First-principles data

amorphous InGaZnO4 of low density (5.53 g/cm³), O atom (of a hydroxyl; neighbours Ga at 1.90 Å (which has 4 O), Ga at 1.97 Å (6 O); H at 1.021 Å; 1.02 Å from the defect) at interstitial H (charge -1; as a hydroxyl; nearest metals Ga at 2.4 Å, Ga at 2.5 Å, Zn at 2.5 Å, Zn at 2.7 Å and In at 2.9 Å) by LAK on r2SCAN geometries (remark: such values missed their lab check; a learned potential made the glass; metals trap two of the electrons, and in HSE06 such forms are almost never as stable as charge +1; includes a lasting rearrangement of the glass) => quadrupole coupling C_Q of ¹⁷O 6.87 MHz, field-gradient asymmetry η 0.20